Calculated properties

Calculations on Hg2CdZnS4 (P2, No. 3) (temperature: 300, doping: 19) with scattering in proportion to the density of states in r²SCAN with spin-orbit coupling yield a Seebeck coefficient at room temperature and an electron concentration of 10¹⁹ cm⁻³ (scattering rate proportional to the DOS) of -24 uV/K and a Seebeck coefficient at room temperature and a hole concentration of 10¹⁹ cm⁻³ (scattering rate proportional to the DOS) of 288 uV/K.